r²SCAN (our DFT code, on a learned potential's structure, grain ang: 15, mesh ang: 42, relaxed ang: 9) predicts that the Σ3(112) GB in W with interstitial C at site 1 in a 2× supercell has a grain boundary segregation energy per defect of -1.74 eV. DFT (r2SCAN) gives the second variant of the Σ17(530) grain boundary in copper with oxygen occupying interstice 1 a grain boundary segregation energy per defect of -1.02 eV, an E_GB of 0.869 J/m^2, an excess volume V_ex of 0.628 Å and a specific resistance of 0.502 fΩ m². r²SCAN (VASP, on a learned potential's structure, grain ang: 15, mesh ang: 32, relaxed ang: 10) gives Mo Σ11(113) GB + C (interstitial, site 2) a grain boundary segregation energy per defect of -1.92 eV and an E_GB of 1.08 J/m^2. DFT (r2SCAN) predicts that a (11-22) grain boundary in Ru with interstitial O at site 2 has a grain boundary segregation energy per defect of -0.19 eV, an E_GB of 0.65 J/m^2, an excess volume V_ex of 0.462 Å and a specific resistance of 0.795 fΩ m². HSE06 (our DFT code, on a learned potential's structure, coarse mesh) predicts that a Σ = 5 (210) copper grain boundary with sulfur segregated to both interstitial void 1 and the spacious substitutional site has a grain boundary segregation energy per defect of -1.26 eV. LDA (Quantum ESPRESSO, on a learned potential's structure, mesh ang: 32) gives Ir Σ11(113) GB + P_Ir (loose site, 2× cell) a grain boundary segregation energy per defect of -0.52 eV. r²SCAN (our DFT code, on a learned potential's structure, grain ang: 15, mesh ang: 48, relaxed ang: 10) predicts that a Σ11(332) CSL boundary in Mo missing the atom with the most free volume has a grain boundary segregation energy per defect of -3.09 eV. r²SCAN (our DFT code, on a learned potential's structure, mesh ang: 45) gives a (11-23) grain boundary in Ru, second form, with its roomy atom taken out and its tight atom taken out a grain boundary segregation energy per defect of -1.62 eV and an E_GB of 3.564 J/m^2.